Computed values

crystal  space group  system  method  remark  result
a shorted capacitor of wurtzite Al0.67Sc0.33N (0001) between Pt(111) electrodes  -  8 cation planes thick, ordered alloy with zigzag chains of the rarer cation, fcc Pt strained to fit the film, abrupt single-domain model, with W in place of the metal of the electrode's first plane at its top interface  RPBE on r2SCAN+rVV10 geometries  not checked against measurements; an electrode reconstructed  ferroelectric modulation of the two-interface mean electron barrier (P↑ minus P↓) 0.17 eV; energy difference between polarization states (up minus down) 2.08 J m-2
amorphous SiO2 of ordinary density, built by bond switching  -  one NO molecule, at one cell's bottleneck, in a ring of 7 Si and 7 O atoms, centred 2.33 Å from the nearest atom of the undisturbed glass, closest contact N to O 2.56 Å  PBE0-D3(BJ) on r2SCAN+rVV10 geometries  not checked against measurements; the glass is a bond-switching model; the search can miss sites where the gas takes an electron or reacts  permeation barrier (highest point on the lowest-barrier path through the glass, relative to the free gas) 0.57 eV; overall diffusion barrier along the optimal minimum-energy path (MEP) through the glass, referenced to the lowest-energy site 0.82 eV
the aqueous oxidation of the Ge-Ge bond of Ge(GeH3)2(OH)-GeH3 (a cluster model of germanium) by H2O2 with HCl  -  3 further explicit waters, etchant at 1 mol/L, its parts already together, one-step oxidation  r2SCAN-D4/SMD//B3LYP-D4  this method missed its lab check; another saddle is lower in this method; ωB97M-V's barriers for Ge and SiGe are far above those from measured etch rates  free energy of activation ΔG_act (25 °C, max. rise from reactants or any prior minimum) 115.8 kJ/mol; log10(k_Eyring/s⁻¹) per bond at 25 °C with 1 mol/L pre-associated etchant -7.5
second transition state in the aqueous cleavage of the Si-C bond of SiF3-CH2OH (a cluster model of a low-k film, as made or after a plasma) by F⁻  -  3 further explicit waters, etchant at 1 mol/L, associative path; at this point: Si-O forms  ωB97M-V/SMD//B3LYP-D4  -  Wiberg bond index of the Si–C bond to the leaving group 0.73; charge of the central Si in Knizia's intrinsic atomic orbital scheme 1.92 e; IAO charge q(C) of the leaving atom -0.47 e; bond order (Wiberg) of the nascent Si–O bond 0.08
bulk cobalt  P63/mmc  etch reaction Co(s) + 2 HCOOH(g) → Co(HCOO)2(g) + H2(g)  r2SCAN+rVV10  -  overall ΔE per removed atom 1.28 eV
WC  P-6m2  Bi migration by the vacancy mechanism, on C's site, paired with a vacancy of C, rich limits set by the pure elements or spontaneous vacancies, ignoring other compounds  r2SCAN meta-GGA  this method missed its lab check; diffusion in real samples may be far faster  W-rich activation energy for diffusion via equilibrium vacancies 6.16 eV; C-rich activation energy for diffusion via equilibrium vacancies 6.62 eV
Cl/1H-WSe2 (one Cl atom, free-standing monolayer, one top-side V_Se)  -  where it ends up when dropped from above  r2SCAN+rVV10  -  perpendicular height above the median plane of the sheet 1.56 Å; AIM atomic charge q(Cl) -0.58 e; PAW-sphere magnetic moment of Cl 0.03 μB; distance from the guest Cl to the nearest W atom in the sheet 2.48 Å; largest shift in position of a sheet atom 0.22 Å; total spin moment M_s 1 μB
polar orthorhombic (Pca21) Hf0.5Zr0.5O2 with S on 1.56% of the anion sites  -  stress-free, one quasi-random Hf16Zr16O63S cell  r2SCAN meta-GGA  not checked against measurements  cell length a 5.283 Å; lattice constant b 5.070 Å; c 5.087 Å
O3/hydroxylated MgO(111) with 13.1 bridging OH nm⁻²  -  molecular adsorption, coverage 1.09 nm⁻²  rev-vdW-DF2//r2SCAN+rVV10  not checked against measurements; the gap nearly closes, so it's sensitive to the cell and method  energy of adsorption, negative when adsorption is favorable -0.78 eV
surface reaction Si3H8* → SiH3SiH2SiH2* + H* on silicon-terminated NiSi2(111) precovered with 1.7 PF3/nm²  -  slab cell with a surface area of 1.15 nm²  r2SCAN+rVV10//rev-vdW-DF2  the same calculation in rev-vdW-DF2 missed its lab check on clean surfaces' barriers; only an estimate, as no saddle converged; it binds differently on the clean surface  TS energy shift, covered minus clean surface, gas-referenced -0.10 eV
tetragonal TiAlN2  I4_1/amd, No. 141  cadmium substituting for titanium (CdTi), chemically ordered alloy  optB86b-vdW on r2SCAN geometries  not checked against measurements  dissolution energy of Cd with elemental bulk Cd and Ti as reference states 5.78 eV
Ni2Al3  P-3m1  free-standing 2.84 nm thick (10-10) film, 25 atomic layers, both faces Al-terminated, 300 K, current along [1-210]  RPBE on rescaled r2SCAN geometries  not checked against measurements  ballistic Landauer conductance per unit width at μ − E_F = -0.2 eV 20.2 G₀/nm; ballistic Landauer conductance per unit width at μ − E_F = -0.1 eV 18.8 G₀/nm; ballistic Landauer conductance per unit width at μ − E_F = +0.1 eV 19.8 G₀/nm; ballistic Landauer conductance per unit width at μ − E_F = +0.2 eV 20.6 G₀/nm
Al vacancy near the heterointerface of Al0.5Ga0.5N grown pseudomorphically on GaN(0001)  -  6.0 Å into the Al0.5Ga0.5N from interface 2, the N face, (000-1), of GaN against Al0.5Ga0.5N, at a site bonded to 4 N, Fermi level at the VBM of GaN, against fcc Al  HSE06 hybrid DFT  one site in one model; a broken-symmetry spin state; a hybrid's energy for a metal is a doubtful reference; not checked against measurements  formation energy for a defect charge of +1 9.18 eV
Ta2O5 in the amorphous state  -  reaction Ta-O + HBr → Ta-Br + H-O of one molecule with one Ta-O bond, one representative site, d(Ta–O) = 1.81 Å, ∠Ta–O–Ta = 141°, attacked Ta bound to 5 O, leaving O to 2 Ta  PBE0-D3(BJ) on r2SCAN+rVV10 geometries  the same calculation in r2SCAN+rVV10 missed its lab check on reaction energies; a learned potential made the glass; other bonds change too; the search is unsure in glasses with a metal; the molecule splits at another bond first; the attacked bond doesn't fully break; the search may have missed a lower form  ΔE_rxn (vs. free molecule + empty glass, negative = favourable) 1.18 eV
Ir(CH2CHCH2)2/Ir(100)  -  -  rev-vdW-DF2  this method missed its lab check  reaction energy of formation from solid iridium, gaseous CH4 and gaseous H2 3.58 eV
amorphous multicomponent oxide with In, Ga and Zn cations in a mole ratio of 10:1:1  -  O atom (bonded to 4 In; 3.36 Å from the defect) at an O vacancy (charge +2; the missing O was bonded to 3 In and 1 Ga; nearest metals Ga at 2.0 Å, In at 2.3 Å, In at 2.4 Å, In at 2.9 Å and In at 3.5 Å)  r2SCAN meta-GGA  such values missed their lab check; a learned potential made the glass; includes a lasting rearrangement of the glass  ¹⁷O quadrupole coupling C_Q (eQV_zz/h) -3.08 MHz; η_Q 0.76